Computed values

Calculations on unsaturated Si bond on an Si atom bonded to one Ge, one O and one Si near the interface of HfO$_{2}$/SiO$_{2}$ on Si$_{0.5}$Ge$_{0.5}$(001) with the in-plane lattice constant of Si (0.4 Å into the Si0.5Ge0.5 from interface 4, the lower (001) face of Si0.5Ge0.5 against SiO2, total charge 0, reaction: Si• + H2O → Si-OH + H) with HSE06 + transition-state theory with a kT/h prefactor (remark: one path at one site in one model; the released atom ends up bonded, not free; not checked against measurements) yield a base-10 logarithm of the reverse rate constant (s⁻¹) including zero-point energy at 125 °C of -5.9 and a base-10 logarithm of the reverse rate constant (s⁻¹) including zero-point energy at 400 °C of 2.0.
With r2SCAN molecular dynamics, we obtain for the recoil ejection of Al from the surface of pristine Al(100) after an uptake of 12.6 F atoms nm⁻² (kick along the outward normal to the Al atom, which has 6 Al-F and 2 Al-Al bonds to the surface and lies 1.16 Å below the highest atom, 1.27 nm² cell at 0 K, one trajectory after a recoil of 13.11 eV) a highest force resisting the escape of Al from the surface of 10.45 eV/Å, an upward displacement of the Al atom at maximum force of 0.71 Å, an exit angle relative to the surface normal as the aluminum breaks free of 0 deg, a lateral kinetic energy of the Al atom as it clears the surface of 0.00 eV, a kinetic energy in the slab upon escape of the aluminum atom of 2.13 eV and a greatest atomic displacement in the substrate at the instant the recoiling Al escapes of 1.20 Å.
With G0W0@ωB97X-D3(BJ)//ωB97X-D3(BJ), we obtain for gaseous CoCp(CO) (name: carbonyl(cyclopentadienyl)cobalt) (remark: not checked against measurements) a binding energy of occupied level 1, counted from the highest, with levels of like energy grouped of 7.6 eV, a binding energy of occupied level 2, counted from the highest, with levels of like energy grouped of 7.7 eV, a binding energy of occupied level 3, counted from the highest, with levels of like energy grouped of 7.9 eV, a binding energy of occupied level 4, counted from the highest, with levels of like energy grouped of 8.1 eV, a binding energy of occupied level 5, counted from the highest, with levels of like energy grouped of 8.3 eV and a binding energy of occupied level 6, counted from the highest, with levels of like energy grouped of 8.8 eV.
Calculations on O-deficient site (V_O) with 2 F added, close to the monoclinic HfO$_{2}$(001)/a-SiO$_{2}$ interface (5.9 Å from interface 1, on the monoclinic HfO$_{2}$ side) with HISS (remark: one site in one model; its depth differs with its charge; not checked against measurements) yield a binding energy (positive if bound) relative to 2 free F atoms (Fermi level at mid-gap of monoclinic HfO2) of 9.42 eV and a binding energy (positive if bound) relative to 2 free F atoms (Fermi level at the CBM of monoclinic HfO2) of 11.47 eV.
With LAK on r2SCAN geometries, we obtain for a Zn atom (bonded to 4 O; 3.75 Å from the defect) at interstitial H (charge -1; as a hydroxyl; nearest metals Zn at 2.4 Å, Zn at 2.6 Å, Zn at 2.7 Å, Zn at 2.9 Å and Zn at 3.0 Å) in amorphous In-Zn oxide (In:Zn = 1:5) (remark: such values missed their lab check; a learned potential made the glass; it may ionize in a larger cell; metals trap two of the electrons, and in HSE06 such forms are almost never as stable as charge +1) a ⁶⁷Zn C_Q of 23.3 MHz.
Calculations on an In atom (bonded to 5 O; to 6 O without the defect; 2.35 Å from the defect) at an O vacancy holding one H (charge -1; as H on metal; the missing O was bonded to 2 In and 1 Ga; nearest metals Ga at 2.0 Å, In at 2.4 Å, In at 2.4 Å, Zn at 3.1 Å and Ga at 3.1 Å) in amorphous In-Ga-Zn oxide (In:Ga:Zn = 2:1:3) with HSE06 on r2SCAN geometries (remark: such values missed their lab check, which had only other elements; a learned potential made the glass; it may ionize in a larger cell; metals trap two of the electrons, and in HSE06 such forms are almost never as stable as charge +1; includes a lasting rearrangement of the glass) yield a C_Q(¹¹⁵In) of -238 MHz.
Calculations on the band of the bend of OH bonded to Si (mixed with the Si-O stretch of OH bonded to Si; motion of the slab's own bonds; the lower in wavenumber of 2 such; one mode per cell) at the reacting site before the step O-SiMe3* + Sn(NMe2)4 → O-Sn(NMe2)3* + SiMe3(NMe2) (earlier: SiMe3(NMe2) binds at O-H and loses NMe2 as HNMe2) on α-cristobalite SiO$_{2}$(101) surface with 4.9 single silanol groups per nm² (1.6 nm² surface cell) with rev-vdW-DF2 (remark: not checked against measurements) yield a surface-normal component of the infrared intensity per cell of 0.3 km/mol.
With HSE06 on r2SCAN geometries, we obtain for a Zn atom (bonded to 4 O; 3.76 Å from the defect) at interstitial H (charge -1; as H on metal; nearest metals Zn at 1.9 Å, In at 2.0 Å, Zn at 2.1 Å, Zn at 2.8 Å and In at 3.3 Å) in amorphous indium zinc oxide with an atomic In:Zn ratio of 2:1 (remark: such values missed their lab check; a learned potential made the glass; usually not the lowest form at this charge) a ⁶⁷Zn C_Q of 12.8 MHz.
Calculations on an O atom (bonded to 1 Ga and 2 Zn; 3.54 Å from the defect) at an O vacancy holding one H (charge -1; as H on metal; the missing O was bonded to 2 Ga and 1 Zn; nearest metals Ga at 1.7 Å, Ga at 2.0 Å, Zn at 2.2 Å, Ga at 3.6 Å and Ga at 3.6 Å) in amorphous gallium zinc oxide with an atomic Ga:Zn ratio of 1:1 with DFT-r2SCAN (remark: not checked against measurements; a learned potential made the glass; metals trap two of the electrons; without the cell's charged background, about 0.2 eV higher per unit of positive charge; with the core hole its sign may differ) yield an O 1s binding energy shift in the initial-state approximation, relative to the O mean in the pristine film of -0.25 eV and an initial-state oxygen 1s core-electron binding energy minus that of the same atom without the defect of 0.05 eV.
Calculations on Au diffusing by the vacancy mechanism in iridium monosilicide (space group Pnma, No. 62) (substitutional on the Si site, paired with a Si vacancy, b < a < c setting) with optB86b-vdW on r2SCAN geometries (remark: not checked against measurements) yield a solute–vacancy binding energy (positive = attractive) of 0.53 eV.
Calculations on initially bare GaN(10-10), after adsorbing 2.0 Cl per nm² (0.99 nm² cell) with HSE06//r2SCAN+rVV10 yield a vacuum-level shift ΔE$_{vac}$ from the unmodified surface, with the slab-interior potential as reference of 1.02 eV.
Calculations on the recoil ejection of Zn from the surface of OH-bearing amorphous InGaZnO$_{4}$ in reconstructed form, with OH exchanged for Cl at 3.4 per nm² (0 K, 1.16 nm² cell, Zn kicked outward along the normal, 3 Zn-O and 1 Zn-Cl bonds to the surface, 1.79 Å below the topmost atom) with PBEsol on r2SCAN geometries (remark: not checked against measurements; a learned potential made the glass) yield a ΔE for removal of neutral Zn to infinity (all atoms frozen) of 7.44 eV.
Calculations on monoclinic ZrO$_{2}$, space group P21/c, with Sr on 3.12% and W on 3.12% of cation sites (fully relaxed, single Zr$_{30}$SrWO$_{64}$ SQS) with r2SCAN+rVV10 (remark: not checked against measurements) yield a total energy relative to the ferroelectric orthorhombic phase (Pca21) of -25.7 meV per formula unit.
Calculations on the band of the Si-H stretch of SiH bonded to three Si (the higher in wavenumber of 2 such; 2 modes per cell) at the reacting site after the step Si-H* + Mo(NtBu)2(NMe2)2 → Si-Mo(NtBu)2(NMe2)* + HNMe2 on hydrogen-terminated silicon (100)-(2×1) with one hydrogen atom at each end of every dimer (1.2 nm² surface cell) with DFT-PBEsol (remark: not checked against measurements; the product may have lower forms; rough, from few k-points) yield an IR intensity per cell summed over both in-plane directions of 51 km/mol.
With DFT-r2SCAN, we obtain for an H atom (neighbours In at 1.74 Å (which has 5 O), In at 2.09 Å (5 O); nearest O at 2.40 and 2.43 Å) at interstitial H (charge -1; as H on metal; nearest metals In at 1.7 Å, In at 2.1 Å, In at 2.9 Å, Ga at 3.0 Å and In at 3.6 Å) in amorphous indium gallium oxide with an atomic In:Ga ratio of 3:1 (remark: such values missed their lab check, which had only other elements; a learned potential made the glass; usually not the lowest form at this charge; includes a lasting rearrangement of the glass) a ²H C_Q of 0.072 MHz and an asymmetry parameter η of the electric field gradient tensor of 0.13.
Calculations on a Ga atom (bonded to 4 O; to 6 O without the defect; 2.55 Å from the defect) at an O vacancy (charge 0; the missing O was bonded to 1 In, 2 Ga and 1 Zn; nearest metals Ga at 1.8 Å, In at 1.8 Å, Zn at 2.5 Å, Ga at 2.5 Å and Ga at 3.5 Å) in amorphous oxide with a metal composition of In:Ga:Zn = 3:2:1 with LAK on r2SCAN geometries (remark: such values missed their lab check; a learned potential made the glass) yield a ⁷¹Ga quadrupolar coupling constant C_Q of -19.6 MHz.
With BEEF-vdW on rev-vdW-DF2 geometries, we obtain for an ordered monolayer of the phosphonic acid C11H25O4P (R-PO(OH)2 → RPO3H* + H*, R = 11-hydroxyundecyl, H* on a surface anion) on bare AlN(10-10) surface (remark: this kind of calculation missed its lab check; at one density or more, protons moved, so the layer isn't quite the equation's product; at one density or more, the molecules pull a cation off the surface, and may etch it) a coverage Γ of lowest E per molecule (tested at 2.59, 3.24 and 4.32) of 3.24 molecules/nm².
Calculations on gaseous Al(SiH3)3 (name: tris(silyl)aluminium) with binary-encounter-Bethe (BEB) theory on Hartree-Fock orbitals with an ωB97M-V threshold (remark: this method missed its lab check) yield a maximum total electron ionization cross section σ$_{max}$ of 17.3 Å².
With harmonic transition-state theory on rev-vdW-DF2, we obtain for the reaction MoO2(acac)2* → MoO2(acac)* + acac* on Mo(321) precovered with 7.8 O per nm² (1.67 nm² cell, acac: acetylacetonate) (remark: this method missed its lab check on clean surfaces' barriers; DFT didn't follow the whole path; may be too fast, as any rise to the separated fragments isn't counted) a log10 k$_{f}$(200 °C) in s⁻¹ of 3.6, a log10 k$_{f}$(300 °C) in s⁻¹ of 5.2, a log10 k$_{f}$(400 °C) in s⁻¹ of 6.4 and a base-10 logarithm of the reaction probability per incident gas molecule at 300 °C, if not blocked by the layer of 0.0.
With HSE06 on r2SCAN geometries, we obtain for an O atom (bonded to 3 In and 1 Ga; 3.45 Å from the defect) at an O vacancy (charge +2; the missing O was bonded to 2 In and 1 Ga; nearest metals In at 1.9 Å, In at 2.3 Å, Ga at 2.6 Å, Ga at 3.1 Å and In at 3.2 Å) in amorphous indium gallium oxide with an atomic In:Ga ratio of 1:1 (remark: such values missed their lab check; a learned potential made the glass) a ¹⁷O quadrupolar coupling constant C_Q of -2.73 MHz.
With a mean-field microkinetic model on rev-vdW-DF2 (worse than guessing on published processes), we obtain for thermal ALD of Rh on Rh(100) from Rh(CH2CHCHCH2)Cp, then O2, then H2 (doses: 10 Pa for 2 s then 100 Pa for 10 s then 100 Pa for 10 s, with 5 s purges) (remark: this model missed its lab check; the precursor already loosens a ligand as it lands; the model has no sink for the precursor's carbon, so any that stays limits growth; saturation is unsure, as dense layers rebuild the surface; self-limited growth) a net growth per cycle (GPC) of Rh at 200 °C of 3.1 atoms/nm², a net growth per cycle (GPC) of Rh at 300 °C of 1.9 atoms/nm² and a net growth per cycle (GPC) of Rh at 400 °C of 1.7 atoms/nm².
Calculations on the gas-phase dissociation Zn(dmae)⁺ → Zn + dmae⁺ (rearranged) (dmae: 2-dimethylaminoethoxo) with ωB97M-V//ωB97X-D3(BJ) (remark: not checked against measurements; the ion is at best metastable) yield an E$_{diss}$ at 0 K of -0.26 eV.
With PBE0-D3(BJ)//ωB97X-D3(BJ), we obtain for the gas-phase ion-pair formation e⁻ + W(NtBu)2(NMe2) → W(NtBu)2⁻ + NMe2⁺ (rearranged) + e⁻ (remark: not checked against measurements) a 0 K thermochemical threshold energy of 8.60 eV.
With optB86b-vdW, we obtain for a bilayer of SnSSe (Se-Sn-S from the bottom) on SnSSe (S-Sn-Se from the bottom) in AbC AbC stacking (registry given bottom first, anions in caps) (remark: not checked against measurements; sensitive to the choice of valence shells) a perpendicular distance between facing atomic planes of neighbouring layers of 3.021 Å.
With r2SCAN+rVV10, we obtain for the reaction Si-N + H2 → Si-H + H-N of one molecule with one Si-N bond in amorphous Hf2Si2O5N2 (at one 1.74 Å bond picked as typical, with the attacked Si bonded to 1 O and 3 N, and the leaving N to 2 Si and 1 Hf at angles of 91° and 138° to the bond, with the molecule beside it, before it reacts) (remark: a learned potential made the glass) a q$_{Bader}$(attacked Si) of 3.12 e, a leaving N Bader charge of -2.10 e, a Bader charge q of the attacking H from the incoming molecule of 0.07 e and a Bader charge on the transferred H atom of -0.08 e.
With DFT (LDA), we obtain for an anatase-phase TiO$_{2}$/ZrO$_{2}$ superlattice with (100) interfaces (2 and 2 cation planes in turn, stress-free, space group Pc, the ideal anatase cell's axes) (remark: not checked against measurements; its symmetry isn't settled) a mean Ti polar displacement along the a axis of 0.000 Å, a mean polar displacement Δ_Ti along b of 0.001 Å, a mean Ti polar displacement along the c axis of 0.001 Å and an ionic polarisation (point-charge model, formal valences) of 0.3 μC cm⁻².
Calculations on a 3-atom In cluster on W(110), with half a layer of O in threefold hollows (2×1) (lowest form found, unreacted with the surface) with DFT-PBEsol (remark: the same calculation in r2SCAN+rVV10 missed its lab check) yield a cluster binding energy per atom vs. separated adatoms on the surface (positive = bound) of 0.08 eV, a single-atom removal energy, referenced to an isolated adatom on the surface of 0.11 eV and an E$_{b}$ = (E$_{slab}$ + n E$_{atom}$ − E$_{cluster}$/slab)/n of 2.82 eV.
Calculations on the aqueous cleavage of the W-O bond of WO2(OH)-OWO2OH (a cluster model of WO3) by HF2⁻ with NH4⁺ (3 further explicit waters, etchant at 1 mol/L, its parts already together, a path on which the metal first binds the new group) with ωB97M-V/C-PCM//B3LYP-D4 (remark: this method missed its lab check; includes the metal's uptake of water; the metal may hold too few waters; forms with a further bridge, which can be much lower, were left out) yield a relative free energy ΔG of IM1 at 25 °C (bond still intact, new ligand other than water at the metal centre, separated reactants taken as zero) of -117.7 kJ/mol, a ΔG(TS2, W–F formation + H transfer) vs. separated reactants at 25 °C of -96.1 kJ/mol, a relative Gibbs energy ΔG of INT2 (bond uncleaved, incoming non-water group bound to the metal, 25 °C, separated reactants as zero) of -154.7 kJ/mol and a ΔG$_{PC}$ relative to isolated reactants (T = 25 °C) of -116.7 kJ/mol.
Calculations on an extra Pt atom in amorphous InGaZnO4 (charge +2, Fermi level at mid-gap, mean over cells' lowest sites) with HSE06 on r2SCAN geometries (remark: not checked against measurements; a learned potential made the glass) yield a solution energy (atomic Pt reference) of -5.21 eV.
Calculations on Ga_Al point defect close to the interface of amorphous Al$_{2}$O$_{3}$ on amorphous InGa$_{3}$Zn$_{2}$O$_{8}$ (4-coordinated site (all O) in amorphous Al$_{2}$O$_{3}$, 0.3 Å away from interface 2) with HISS (remark: one site in one model; shallow levels aren't counted) yield a q(E$_{F}$ = E$_{VBM}$), a-InGa$_{3}$Zn$_{2}$O$_{8}$ of 2 e and an equilibrium defect charge in the n-type limit, E$_{F}$ = E$_{C}$ of amorphous InGa$_{3}$Zn$_{2}$O$_{8}$ of 0.00 e.
Calculations on the aqueous oxidation of the Si-H bond of SiH2(NH2)-H (a cluster model of hydrogen-rich nitride or polysilazane) by peracetic acid (3 further explicit waters, etchant at 1 mol/L, multistep oxidation) with ωB97M-V/SMD//B3LYP-D4 (remark: this method missed its lab check) yield an electronic energy ΔE of the prereaction complex referenced to the free reactants of -29.5 kJ/mol, an electronic energy of INT (adduct) relative to infinitely separated reactants of -78.1 kJ/mol, a ΔE(TS2) relative to separated reactants, H-O formation with Si-H and O-O cleavage of -12.7 kJ/mol and a ΔE$_{el}$(separated reactants → product complex) of -533.6 kJ/mol.
Calculations on an ordered monolayer of the thiol C11H22S (R-SH → RS* + ½ H2, R = undec-10-enyl) on (0001) face of bare cobalt (Γ = 4.76 molecules nm⁻², 1/cell) with rev-vdW-DF2 (remark: this kind of calculation missed its lab check; such tilts were far too large) yield a chain tilt with respect to the substrate normal of 34 deg.